First-principles data

| compound | case | functional | remark | result |
|---|---|---|---|---|
| InGaZnO4 in a low-density amorphous state at 5.24 g/cm³ | Zn atom (bonded to 4 O; 3.88 Å from the defect) at interstitial H (charge -1; as a hydroxyl; nearest metals Zn at 2.4 Å, In at 2.6 Å, In at 3.0 Å, Ga at 3.2 Å and Ga at 3.2 Å) | LAK on r²SCAN geometries | such values missed their lab check; a learned potential made the glass; metals trap two of the electrons, and in HSE06 such forms are almost never as stable as charge +1; includes a lasting rearrangement of the glass | zinc-67 quadrupolar coupling C_Q -11.0 MHz |
| amorphous InGaZnO_x (In/Ga/Zn molar ratio 3/1/1) | Zn atom (bonded to 4 O at 1.92 to 2.03 Å), pristine, quenched model 3 | LAK on r²SCAN geometries | such values missed their lab check; a learned potential made the glass; the sign means little, as η is near 1 | zinc-67 quadrupolar coupling C_Q -11.9 MHz |
| amorphous InGaZnO_x (In/Ga/Zn molar ratio 1/1/4) | Zn atom (bonded to 4 O; to 5 O without the defect; 2.54 Å from the defect) at interstitial H (charge -1; as H on metal; nearest metals Ga at 1.5 Å, In at 2.3 Å, Zn at 2.5 Å, Zn at 2.5 Å and Zn at 3.1 Å) | r2SCAN meta-GGA | such values missed their lab check; a learned potential made the glass; usually not the lowest form at this charge; includes a lasting rearrangement of the glass | zinc-67 quadrupolar coupling C_Q 35.9 MHz; quadrupole asymmetry parameter η 0.49 |
| amorphous InGaZnO_x (In/Ga/Zn molar ratio 2/1/1) | Zn atom (bonded to 4 O; 3.83 Å from the defect) at interstitial H (charge +1; as a hydroxyl; nearest metals Ga at 2.5 Å, Zn at 2.6 Å, In at 2.7 Å, Zn at 2.8 Å and In at 3.0 Å) | LAK on r²SCAN geometries | such values missed their lab check; a learned potential made the glass; includes a lasting rearrangement of the glass | zinc-67 quadrupolar coupling C_Q -15.2 MHz |
| amorphous InGaZnO_x (In/Ga/Zn molar ratio 5/1/3) | Zn atom (bonded to 4 O; 3.92 Å from the defect) at interstitial H (charge -1; as a hydroxyl; nearest metals Zn at 2.4 Å, In at 2.5 Å, In at 2.6 Å, In at 2.9 Å and In at 3.1 Å) | LAK on r²SCAN geometries | such values missed their lab check; a learned potential made the glass; it may ionize in a larger cell; metals trap two of the electrons, and in HSE06 such forms are almost never as stable as charge +1; includes a lasting rearrangement of the glass | zinc-67 quadrupolar coupling C_Q 24.7 MHz |
| a-InZnO (In:Zn = 1:2) | Zn atom (bonded to 4 O at 1.95 to 1.99 Å), pristine, quenched model 1 | r²SCAN with semicore states | such values missed their lab check; a learned potential made the glass | zinc-67 quadrupolar coupling C_Q 6.8 MHz |
| a-GaZnO (Ga:Zn = 1:2) | Zn atom (bonded to 6 O; to 5 O without the defect; 3.70 Å from the defect) at interstitial H (charge -1; as H on metal; nearest metals Zn at 1.6 Å, Zn at 1.8 Å, Zn at 2.8 Å, Zn at 3.2 Å and Ga at 3.3 Å) | HSE06 on r²SCAN geometries | such values missed their lab check; a learned potential made the glass; usually not the lowest form at this charge; includes a lasting rearrangement of the glass; the sign means little, as η is near 1 | zinc-67 quadrupolar coupling C_Q 13.2 MHz |
| amorphous InGaZnO_x (In/Ga/Zn molar ratio 5/1/6) | Zn atom (bonded to 5 O; 2.44 Å from the defect) at interstitial H (charge +1; as a hydroxyl; nearest metals Zn at 2.2 Å, Zn at 2.3 Å, Zn at 2.4 Å, In at 2.8 Å and In at 2.9 Å) | r2SCAN meta-GGA | such values missed their lab check; a learned potential made the glass | zinc-67 quadrupolar coupling C_Q 13.4 MHz; quadrupole asymmetry parameter η 0.77 |
| amorphous InGaZnO_x (In/Ga/Zn molar ratio 1/1/2) | Zn atom (bonded to 4 O; 3.91 Å from the defect) at an O vacancy holding one H (charge +1; as H on metal; the missing O was bonded to 1 In, 1 Ga and 2 Zn; nearest metals Zn at 1.9 Å, Ga at 1.9 Å, In at 2.2 Å, Zn at 2.4 Å and In at 3.4 Å) | HSE06 on r²SCAN geometries | such values missed their lab check; a learned potential made the glass | zinc-67 quadrupolar coupling C_Q 17.9 MHz |
| a-InZnO (In:Zn = 1:5) | Zn atom (bonded to 5 O at 1.99 to 2.36 Å), pristine, quenched model 1 | r2SCAN meta-GGA | such values missed their lab check; a learned potential made the glass | zinc-67 quadrupolar coupling C_Q 25.8 MHz; quadrupole asymmetry parameter η 0.50 |
| a-GaZnO (Ga:Zn = 1:5) | Zn atom (bonded to 4 O at 1.89 to 2.08 Å), pristine, quenched model 1 | HSE06 on r²SCAN geometries | such values missed their lab check; a learned potential made the glass | zinc-67 quadrupolar coupling C_Q -34.8 MHz |
| amorphous In-Ga-Zn oxide (In:Ga:Zn = 1:3:2) | Zn atom (bonded to 5 O; to 4 O without the defect; 2.84 Å from the defect) at interstitial H (charge -1; as H on metal; nearest metals Zn at 1.6 Å, Ga at 1.8 Å, Zn at 2.8 Å, Zn at 2.9 Å and Ga at 2.9 Å) | r2SCAN meta-GGA | such values missed their lab check; a learned potential made the glass; usually not the lowest form at this charge | zinc-67 quadrupolar coupling C_Q -24.9 MHz; quadrupole asymmetry parameter η 0.87 |
| amorphous In-Ga-Zn oxide (In:Ga:Zn = 1:4:1) | Zn atom (bonded to 4 O; to 5 O without the defect; 2.92 Å from the defect) at interstitial H (charge -1; as a hydroxyl; nearest metals Ga at 2.6 Å, In at 2.7 Å, In at 2.8 Å, In at 2.9 Å and Zn at 2.9 Å) | r2SCAN meta-GGA | such values missed their lab check; a learned potential made the glass; metals trap two of the electrons, and in HSE06 such forms are almost never as stable as charge +1; includes a lasting rearrangement of the glass | zinc-67 quadrupolar coupling C_Q 21.3 MHz; quadrupole asymmetry parameter η 0.22 |
| amorphous InGaZnO_x (In/Ga/Zn molar ratio 3/1/2) | Zn atom (bonded to 4 O at 1.88 to 2.17 Å), pristine, quenched model 5 | HSE06 on r²SCAN geometries | such values missed their lab check; a learned potential made the glass | zinc-67 quadrupolar coupling C_Q 39.3 MHz |
| a-InZnO (In:Zn = 1:3) | Zn atom (neighbours O at 1.90, 1.95, 2.03 and 2.13 Å; nearest metal Zn at 2.71 Å; 2.55 Å from the defect) at interstitial H (charge +1; as a hydroxyl; nearest metals Zn at 2.5 Å, Zn at 2.5 Å, Zn at 2.6 Å, Zn at 2.6 Å and Zn at 2.6 Å) | r2SCAN meta-GGA | such values missed their lab check; a learned potential made the glass; includes a lasting rearrangement of the glass | zinc-67 quadrupolar coupling C_Q -26.9 MHz; quadrupole asymmetry parameter η 0.85 |
| a-GaZnO (Ga:Zn = 1:1) | Zn atom (bonded to 4 O at 1.87 to 2.07 Å), pristine, quenched model 2 | r2SCAN meta-GGA | such values missed their lab check; a learned potential made the glass | zinc-67 quadrupolar coupling C_Q -22.9 MHz; quadrupole asymmetry parameter η 0.67 |
| amorphous InGaZnO_x (In/Ga/Zn molar ratio 2/1/2) | Zn atom (bonded to 4 O; 2.72 Å from the defect) at interstitial H (charge -1; as a hydroxyl; nearest metals In at 2.6 Å, In at 2.6 Å, Zn at 2.7 Å, Zn at 2.8 Å and Zn at 3.0 Å) | r2SCAN meta-GGA | such values missed their lab check; a learned potential made the glass; it may ionize in a larger cell; metals trap two of the electrons, and in HSE06 such forms are almost never as stable as charge +1; includes a lasting rearrangement of the glass | zinc-67 quadrupolar coupling C_Q -23.6 MHz; quadrupole asymmetry parameter η 0.57 |
| amorphous InGaZnO_x (In/Ga/Zn molar ratio 2/1/3) | Zn atom (bonded to 4 O; 2.53 Å from the defect) at interstitial H (charge -1; as a hydroxyl; nearest metals Ga at 2.4 Å, Zn at 2.5 Å, Zn at 2.5 Å, In at 2.5 Å and Zn at 2.6 Å) | r2SCAN meta-GGA | such values missed their lab check; a learned potential made the glass; it may ionize in a larger cell; metals trap two of the electrons, and in HSE06 such forms are almost never as stable as charge +1; includes a lasting rearrangement of the glass | zinc-67 quadrupolar coupling C_Q 28.0 MHz; quadrupole asymmetry parameter η 0.70 |